DFT results

| formula | space group | system | method | ΔE vs. the undeformed cell [meV/atom] | σ (uniaxial, tension positive) [GPa] |
|---|---|---|---|---|---|
| ZnGeN2 (zinc germanium dinitride) | R3m, no. 160 | uniaxial strain ε = -1% along [0001] | PET-OMAD-S+D3(BJ) (machine-learned potential) | 1.055 | -2.921 |
| β-Y2Si2O7 | C2/m | +1.6% uniaxial strain along [001], other dimensions held | DFT-PBE | 1.738 | 2.963 |